Crystal, Symmetry, System, Theory, Remark, Result
RbBiMo2O8, P21/c, -, r2SCAN, with a line 83% as strong at 120 cm⁻¹, strongest Raman line between 120 and 400 cm⁻¹ 306 cm⁻¹
Al3(As4O6)(AsO4)3, "P-43n, no. 218", window: 120 400, r2SCAN, -, "strongest Raman line between 120 and 400 cm⁻¹ 360 cm⁻¹; scattering efficiency of the strongest Raman line between 120 and 400 cm⁻¹ 115.6 10⁻⁹ per cm and steradian; scattering efficiency of all the Raman lines between 120 and 400 cm⁻¹, longitudinal ones aside 275.7 10⁻⁹ per cm and steradian; share of the strongest Raman line between 120 and 400 cm⁻¹ in the spectrum's area 26 %; highest vibration at Γ, without the longitudinal shift 1080 cm⁻¹"
monoclinic AlNbO4, "C2/m, no. 12", -, r2SCAN, with a line 85% as strong at 239 cm⁻¹, strongest Raman line between 120 and 400 cm⁻¹ 125 cm⁻¹
TaNbO5 (tantalum niobium oxide), "P-1, no. 2", -, r2SCAN, with a line 85% as strong at 160 cm⁻¹, strongest Raman line between 120 and 400 cm⁻¹ 243 cm⁻¹
alumotantite (AlTaO4), -, -, r2SCAN, with a line 98% as strong at 155 cm⁻¹, strongest Raman line between 120 and 400 cm⁻¹ 365 cm⁻¹
LiAuGe2Cl6, R-3, -, r2SCAN, with a line 89% as strong at 240 cm⁻¹, strongest Raman line between 120 and 400 cm⁻¹ 390 cm⁻¹
ZrO2 (zirconium oxide), "Pbcn, no. 60", -, r2SCAN, with a line 95% as strong at 353 cm⁻¹, strongest Raman line between 120 and 400 cm⁻¹ 251 cm⁻¹